First-principles data

compound	system	functional	remark	ΔE_seg of the lowest-energy segregation site vs. the most stable bulk W site (negative = favourable) [eV]
O at the Σ13 (510)[001] symmetric tilt grain boundary in bcc W	1.3 solute atoms per nm²	DFT-PBEsol	the same calculation in r2SCAN missed its lab check	-3.21